Simulation summary

crystal & symmetry & case & functional & result \\
\hline
BaAl$_{2}$As$_{2}$ & P2$_{1}$/c, No. 14 & neutral $\mathrm{Va_{Al}}$ defect, 4e (0.44, 0.01, 0.77), Al-rich environment & r²SCAN+rVV10 & formation energy before relaxation 3.11 eV; net magnetic moment change Δμ 0.9 Bohr magnetons \\
(100)-oriented Ti$_{4}$P$_{3}$ surface & I$\bar{4}$3d, No. 220 & outermost layer a half layer of P, subsurface 2 Ti & r2SCAN & mean of the two principal surface stresses (tension positive) 1.8 N/m \\